Crystal  Space group  Case  Functional  Remark  Result
LiTi2O2N  P63/mmc  -  DFT (r2SCAN)  -  energy of formation -2.49 eV per atom
YHfN2  I41/amd  -  DFT (r2SCAN)  -  bulk modulus 223 GPa
Sc2Si2Te3Se2S  P1, #1  -  r2SCAN+rVV10  -  energy of formation -1.02 eV per atom
YWC2  Pnma, #62  -  DFT (r2SCAN)  -  net moment 0.00 μB per atom
Bi2OSe2  P4/nmm, #129  -  hybrid DFT (HSE06)  -  calculated band gap 1.10 eV
Ac2ScGaO6  P21/c  -  hybrid DFT (HSE06)  -  calculated band gap 5.71 eV
Ni2Ge  P-62m  (30-32) surface, no spin  DFT (PBEsol)  perhaps lowered by a distortion  surface energy 1.67 J/m²
Cs20BiAs3S16F8  P1, #1  -  HSEsol  -  calculated band gap 2.48 eV
HgMo2Te4  P-3m1, #164  -  HSE06+D3  -  calculated band gap 0.96 eV
Ca7Bi2TeI6  P-31m, #162  (0001) facet  DFT (r2SCAN)  -  surface energy 0.30 J/m²
NiIr2Pt6  Immm, #71  -  DFT (r2SCAN)  -  volume 14.6 Å³ per atom
langasite-type Sr3Ga2Ge4O14  -  -  DFT (r2SCAN)  -  density 5.10 g/cm³; energy above competing phases 0 meV/atom; cohesive energy 5.23 eV/atom
HgPt4Te3  P-3m1  -  DFT (r2SCAN)  -  volume 23.0 Å³ per atom
Dy2Os2Sn  C2/c, #15  -  DFT (PBEsol)  -  bulk modulus 119 GPa
CsLiAl3SbTe4  Pmm2, #25  -  hybrid DFT (HSE06)  -  calculated least direct gap 1.82 eV; calculated band gap with spin-orbit coupling 1.67 eV
AgBi5Ta4O18  Pmc21, #26  (100) facet, slab: large  the study of adsorption in HSE06+D4 (starting from r2SCAN's structures)  -  adsorption energy of CO by HSE06+D4 -0.98 eV
Zn16(O2)2(OH)15F13  P1, #1  -  DFT (r2SCAN)  -  energy of formation -1.65 eV per atom
TaIrSn  P42/mmc  -  DFT (r2SCAN)  -  energy of formation -0.30 eV per atom
Mg2RhCuSb2  I-42d, #122  (001) facet  r2SCAN+rVV10  -  surface energy 1.30 J/m²
Hf2ZrO6  Pbcn, #60  (010) facet, against: GaN  band alignment (HSE06, as a correction to r2SCAN)  about 0.9 eV more on a face of like energy  barrier for electrons from GaN by HSE06 1.08 eV
sulvanite-type Cu3TaSe4  -  arsenic on the selenium site  the study of a defect (r2SCAN+rVV10, against HSE06's band edges)  -  defect's formation energy in mid-gap, under the growth that favours it 0.67 eV
Mg19Zn21Al4Si40P84  C2, #5  -  LAK  -  net moment 0.00 μB per atom
RuOsSi3  Pbcn  -  DFT (r2SCAN)  -  volume 13.8 Å³ per atom
NiMnAl4O9  Cc, #9  -  r2SCAN+U  -  shear modulus 143 GPa; Young's modulus 358 GPa